DFT results

[B2GP-PLYP-D3(BJ)//ωB97X-D3(BJ)] gaseous NbF5(NCMe), name: (acetonitrile)pentafluoroniobium (remark: not checked against measurements): adiabatic ionization energy (the cation is rearranged) = 11.87 eV, vertical electron affinity = 0.32 eV, anion vertical detachment energy (the anion is in loosely held pieces) = 3.02 eV
[ωB97M-V//ωB97X-D3(BJ)] gaseous Ti(OMe)3(OMe2), name: (dimethyl ether)trimethoxotitanium (remark: not checked against measurements): adiabatic ionization energy = 5.07 eV